First-principles data

Ba2 Hf1 O1 S3 (space group I4/mmm, No. 139) by DFT (r2SCAN) -> formation energy -2.61 eV per atom
Ge9 Ta1 (space group P2_1/c, No. 14) by DFT (r2SCAN) -> volume 21.4 Å³ per atom
Bi2GeSe5 (space group P-3m1) by r²SCAN+rVV10 -> net magnetic moment 0.00 μB per atom
Co3 Ge3 Zr1 (space group R-3m, No. 166) by DFT (r2SCAN) -> formation energy -0.25 eV per atom
Ga3 O6 Zr1 (space group P2_1/c, No. 14) by DFT (r2SCAN) -> formation energy -2.47 eV per atom
Ba2Sr2BiSbTe (space group I212121) by hybrid DFT (HSE06) -> calculated band gap 1.55 eV
Y8MnFe4Sc2GaO24 (space group P21/c) by DFT (r2SCAN) -> formation energy -3.12 eV per atom
Mg3 Mn1 Ni4 (space group Im-3m, No. 229) by DFT (r2SCAN) -> density 5.67 g/cm³, cohesive energy 3.51 eV/atom, states at Fermi level 0.226 per eV per atom
Co2MnO5(OH) (space group Cm) by DFT (r2SCAN) -> formation energy -1.43 eV per atom
Cs2 Cu3 F12 Li1 (space group R-3m, No. 166) by hybrid DFT (HSE06) -> volume 14.7 Å³ per atom
Se4 Sr2 Zr1 (space group P2/c, No. 13) by DFT (r2SCAN) -> net magnetic moment 0.00 μB per atom
Cu3 Hg1 S8(111) surface (space group C2/m, No. 12) by r²SCAN+rVV10 -> work function 5.16 eV
Cd2 Se5 Zn3 (space group I-4m2, No. 119) by hybrid DFT (HSE06) -> calculated least direct gap 1.88 eV
B1 Rh1 Sc1 (space group P-62m, No. 189) by DFT (r2SCAN) -> bulk modulus 190 GPa
S5 Ta1 Ti2 (space group Aem2, No. 39) by r²SCAN+rVV10 -> density 5.02 g/cm³, energy above competing phases 9 meV/atom, cohesive energy 5.70 eV/atom, states at Fermi level 0.40 per eV per atom
Mg2 Mo3 Na3 O8 (space group I2_13, No. 199) by r²SCAN+U -> density 5.04 g/cm³, energy above competing phases 115 meV/atom
Ge1 O4 W1 (space group Pnna, No. 52) by r²SCANh -> volume 13.1 Å³ per atom
FeB2 (space group Pmmn) by DFT (r2SCAN) -> density 5.65 g/cm³, energy above competing phases 65 meV/atom, cohesive energy 5.79 eV/atom, states at Fermi level 0.18 per eV per atom
Be4Si2BPN8 (space group P1) by DFT (r2SCAN) -> calculated least direct gap 5.80 eV
YPd15Sn4 (space group P4/mmm), (115) surface by DFT (r2SCAN) -> work function 4.51 eV
KRu3Mo2O14 (space group R-3m) by r²SCAN+U, by a search for non-collinear orders -> net moment with spins free to turn 0.00 μB per formula unit
B1 Pd1 Zr1 (space group Cmcm, No. 63) by DFT (r2SCAN) -> net magnetic moment 0.00 μB per atom
Bi2 Ga1 Sn1 Te6 (space group P-1, No. 2) by r²SCAN+rVV10 -> volume 33.8 Å³ per atom
Ga1 N5 Zr3 (space group C2/m, No. 12), NM calculation by DFT (r2SCAN) -> density 5.87 g/cm³, cohesive energy 6.38 eV/atom
Ag1 Ba1 Fe1 La1 O5 (space group P4/nmm, No. 129) by r²SCAN+U -> bulk modulus 117 GPa
MgCO3·5H2O (space group P1, No. 1) by r²SCAN+rVV10 -> bulk modulus 32 GPa
Fe1 Pd1 Re2 (space group P-6m2, No. 187) by DFT (r2SCAN) -> formation energy 0.16 eV per atom
NiP (space group Pbca) by r²SCAN+rVV10 -> density 6.01 g/cm³, cohesive energy 4.71 eV/atom, states at Fermi level 0.284 per eV per atom
Ba3 O15 Re1 Ta4 (space group P4/mbm, No. 127) by hybrid DFT (HSE06) -> volume 13.7 Å³ per atom
F6 Ti1 W1 (space group P-1, No. 2) by r²SCAN+U -> volume 13.9 Å³ per atom
As4 Si1 Zn3 (space group Pmna, No. 53) by r²SCAN+rVV10 -> formation energy -0.16 eV per atom
As2 Ga2 Zn1 (space group Pm, No. 6) by r²SCAN+rVV10 -> net magnetic moment 0.00 μB per atom